Calculated properties

PBEsol run on C at a Σ = 13 (510)[001] symmetric tilt GB in body-centred cubic W, A = 0.77 nm² per solute (remark: the same calculation in r2SCAN missed its lab check) finished: segregation energy from an interstitial site in bulk W (negative if bound) (most stable site) = -3.06 eV